Simulation summary

rev-vdW-DF2 run on Mo(PhEt) adsorbed on Mo(110), PhEt: ethylbenzene finished: shortest adsorbate-surface Mo-Mo bond length = 2.39 Å, minimum bond length from adsorbed-species carbon to surface molybdenum = 2.19 Å, length of the longest C-C bond within the adsorbed species = 1.53 Å, internal Mo-C bond length of the adsorbate = 2.46 Å, internal Mo-H bond length of the adsorbate = 2.12 Å
GGA-PBEsol run on silicon (001) (clean, 2x1 reconstruction), band of the Si-H stretch of SiH bonded to three Si (one mode per cell) at the reacting site after the step SiHCl3(g) → SiCl3* + H* (at the two atoms of one dimer (bare Si and bare Si)), 2.4 nm² surface cell (remark: not checked against measurements; the product may have lower forms) finished: absolute IR intensity A per cell (E-field perpendicular to the surface) = 5.2 km/mol
PBEsol ΔSCF on HSE06 geometries run on Si2N2O/Si(001), O atom (bonded to 2 Si at 1.63 to 1.65 Å with an angle of 110°; 3.6 Å into the amorphous Si2N2O from the interface) in a stack (remark: atoms' shifts narrowly missed their lab check; one small model of the interface) finished: O 1s binding energy shift relative to the average inside the amorphous Si2N2O = -0.12 eV, initial-state contribution to the O 1s core-level shift relative to the mean line inside the amorphous Si2N2O = -0.03 eV, electronic relaxation contribution to the O 1s BE shift from the average over interior oxygen atoms of the amorphous Si2N2O = -0.09 eV
rev-vdW-DF2//PBE0-D3(BJ) run on the gas-phase reaction CF3CHCHC(CF3)O → CF2CCHC(CF3)O + HF (remark: the same calculation in ωB97M-V missed its lab check on main-group barriers) finished: ΔH‡_298 (single step) = 270.3 kJ mol⁻¹
HSE06 on r2SCAN geometries run on a-In–Ga–Zn–O with cation ratio In:Ga:Zn = 2:1:1, O atom (bonded to 3 In and 1 Ga at 1.89 to 2.61 Å), defect-free, melt-quenched sample 2 (remark: such values missed their lab check; a learned potential made the glass; the sign means little, as η is near 1) finished: ¹⁷O NMR quadrupolar coupling parameter C_Q = -2.95 MHz
RPBE//rev-vdW-DF2 run on transfer of N(CH3)2 from adsorbed Mo(N(CH3)2)(NH3) to the Mo/N-terminated β-Mo2N(001) surface to leave adsorbed Mo(NH3) finished: forward activation barrier from the adsorbed reactant = 0.88 eV
r²SCAN run on a-Ga-Zn-O (cation ratio Ga:Zn = 1:1), Ga atom (bonded to 4 O; 3.18 Å from the defect) at interstitial H (charge +1; as a hydroxyl; nearest metals Ga at 2.2 Å, Zn at 2.4 Å, Zn at 2.5 Å, Zn at 2.6 Å and Ga at 2.7 Å) (remark: such values missed their lab check; a learned potential made the glass) finished: ⁷¹Ga C_Q = -15.8 MHz, EFG asymmetry parameter η = 0.89
r²SCAN run on cubic RuSi(100) [Pm-3m, no. 221], 17.5 Å slab cleaved between layers 1.46 Å apart to expose Ru and Si on opposite faces, positions optimized in the 1×1 cell, silicon lying 1.20 Å below the highest atom of the ruthenium face (remark: r2SCAN probably overstates the clean faces' magnetism) finished: outward displacement from the ideal bulk position = 0.11 Å, in-plane displacement from the bulk position = 0.00 Å, QTAIM atomic charge = 1.09 e, nearest Si–Ru separation = 2.384 Å